DFT-HSE06 predicts that MoZnB4 (Immm) has a computed band gap Eg of 0.0 eV.